Simulation summary

Ca₃WO₆ (tricalcium tungstate) (space group P2₁/c), substitutional chlorine impurity at the oxygen site, crystallographic site 4e at (0.26, 0.73, 0.43), synthesis conditions most favoring the defect; r2SCAN with HSE06 band edges (remark: further charges may be stable); defect formation energy of the 0 charge state for EF at the valence band edge: 1.78 eV
Ba₆Sr₈Ni (space group R3̄); DFT-r2SCAN; main component Vzz of the EFG tensor at Ba: 2.11 ×10²¹ V/m²; Ba-site field-gradient asymmetry parameter: 0.88; magnitude of the Ba quadrupole coupling constant: 12.0 MHz; highest-frequency Ba NQR line: 6.75 MHz; main component Vzz of the EFG tensor at Ni: -0.55 ×10²¹ V/m²; Ni-site field-gradient asymmetry parameter: 0.00